First-principles data

We ran DFT (r2SCAN) on tetragonal Sc2Ni3P4 (space group P-4m2, #115) and found that its Sc 3d PDOS at E_F (states/eV/Sc atom) is 0.43, its Ni 3d PDOS at E_F (states/eV/Ni atom) is 0.34 and its P 3p PDOS at E_F (states/eV/P atom) is 0.17.
When cubic TaWO6 (space group Fm-3m, #225) is calculated with DFT (r2SCAN), the Ta 5d PDOS at E_F (states/eV/Ta atom) is 0.005, the W 5d PDOS at E_F (states/eV/W atom) is 0.002 and the O 2p PDOS at E_F (states/eV/O atom) is 0.43.